The point defect Nb_Hf in Hf₂ON₂ (No. 139) (in the growth that favours it most) was studied in r²SCAN with HSE06 band edges (remark: further charges may be stable), where its formation energy with Fermi level in mid gap equals 0.20 eV.
Within r²SCAN with HSE06 band edges, the point defect Cl_O in Ca₂Zr₃O₈ (No. 12) (site 4i at 0.4 0 0.57, in the growth that favours it most) (remark: further charges may be stable) is found to have a formation energy with Fermi level in mid gap of -0.63 eV.